Simulation summary

DFT-r2SCAN run on Li4Ga3Si3O12Br sodalite, 600 K finished: frequency below which heat is carried in 100 nm grains (50%) = 55 cm-1, frequency below which heat is carried in 100 nm grains (90%) = 123 cm-1